DFT-LDA run on RbNaTiO3 [Cmcm] (remark: doubtful) finished: m_h* (harmonic average over directions) = 2.154 mₑ
DFT-LDA run on In2BSb3 [P3m1] finished: average volume per atom = 27.7 Å³/atom